First-principles data

| Compound | Space group | Functional | Electron effective mass [m_e] |
|---|---|---|---|
| rhombohedral ordered Sc<sub>0.5</sub>In<sub>0.25</sub>Al<sub>0.25</sub>N | R-3m | GGA-PBE | 0.52 |